Simulation summary

formula, symmetry, system, measured, method, remark, result
tetragonal BFe2, "I4/mcm, No. 140", "O incorporated on the B sublattice (O_B), 25% O", -, HSEsol, -, density of states within about 0.4 eV of the Fermi energy 0.295 states/eV per atom; degree of spin polarisation around EF -45.07 %; total magnetic moment per cell 22.97 Bohr magnetons; largest local magnetic moment (spin contribution) 3.021 Bohr magnetons
ZrGeO4, P21/c, "(010) surface, 7.0 Å film", -, r2SCAN meta-GGA, -, electron affinity (EA) 4.38 eV
AgMg4PdPt2, "R-3m, No. 166", -, -, r2SCAN meta-GGA, -, a 4.494 Å; lattice parameter c 22.05 Å
CuSbTe, "P213, No. 198", "Cl incorporated on the Te sublattice (Cl_Te), 1 in 8", -, r2SCAN meta-GGA, -, density of states within about 0.4 eV of the Fermi energy 0.494 states/eV per atom
Al2Cu9Y3, "C2/m, No. 12", "neutral Cu vacancy (V_Cu) (6-fold site), 28-atom cell", -, r2SCAN meta-GGA, -, density of states within about 0.4 eV of the Fermi energy 0.494 states/eV per atom
Ag3Pt2, "P2/m, No. 10", -, -, DFT (PBEsol), -, density of states within about 0.4 eV of the Fermi energy 0.497 states/eV per atom
InS4Sc2, "I41/amd, No. 141", "Se incorporated on the S sublattice (Se_S), 1 in 16", -, HISS, -, density of states within about 0.4 eV of the Fermi energy 0.060 states/eV per atom
AmI2, "P21/c, No. 14", -, -, HISS, -, calculated band-gap energy 2.69 eV
YCo2Si2, I4/mmm, "(100) surface, 3.8 Å film", -, DFT (PBEsol), -, workfunction 4.27 eV
perovskite CrInO3, -, "(001) face, 5.2 Å film", -, HSE06 hybrid DFT, not the ground state, electron affinity (EA) 4.19 eV
Cu2Nb, "P6/mmm, No. 191", "(11-20) face, 10.6 Å film", -, DFT (PBEsol), -, workfunction 4.88 eV
AsCoS, "Pca21, No. 29", -, band gap = 0.5 eV (cobaltite), r²SCAN+rVV10, -, calculated largest spacing between adjacent energy levels near the Fermi level 1.107 eV; calculated energy separation between the highest filled and lowest empty states 1.107 eV
HfTa2N, P4/nmm, "Mo substituting for Hf, 1 in 8", -, r²SCAN+SOC, -, density of states within about 0.4 eV of the Fermi energy 0.667 states/eV per atom
PtAu2, P-3m1, -, -, DFT (PBEsol), -, volume 16.2 A^3/atom
Sc3NiGa3Ge2, P-62m, "(10-10) surface, 5.7 Å film", -, HSEsol, doubtful, workfunction 3.89 eV
hP16-B3W, -, "C incorporated on the B sublattice (C_B), 1 in 36", -, r2SCAN meta-GGA, -, density of states within about 0.4 eV of the Fermi energy 0.116 states/eV per atom